At the PET-OMat-S (machine-learned potential) level, Hf5Ru4In (space group P4/mmm) (remark: without LO-TO splitting) shows a highest Γ-point phonon frequency of 205 cm-1.
According to PET-MAD-S 1.6 (machine-learned potential), ScBaP (space group P4/nmm) (remark: without LO-TO splitting) has a highest Γ-point phonon frequency of 315 cm-1.
According to MACE-MPA-0 (machine-learned potential), LuKO₂ (space group P6₃/mmc) (remark: without LO-TO splitting) has a highest Γ-point phonon frequency of 518 cm-1.
According to SevenNet-l3i5 (machine-learned potential), TiZrMgO₅ (space group C2/m) (remark: without LO-TO splitting) has a highest Γ-point phonon frequency of 725 cm-1.
According to DFT (PBEsol), AuTi₂ (space group I4/mmm) (remark: without LO-TO splitting) has a highest Γ-point phonon frequency of 308 cm-1.
According to PET-OMat-S (machine-learned potential), Rb2LiRhH6 (space group P-3m1) (remark: without LO-TO splitting) has a highest Γ-point phonon frequency of 1789 cm-1.
At the PET-OMat-S (machine-learned potential) level, Y2Co3Ge (space group P63/mmc) (remark: without LO-TO splitting) shows a highest Γ-point phonon frequency of 226 cm-1.
According to MACE-MPA-0 (machine-learned potential), Ta₂Zr₄C₅ (space group C2/m) (remark: without LO-TO splitting) has a highest Γ-point phonon frequency of 652 cm-1.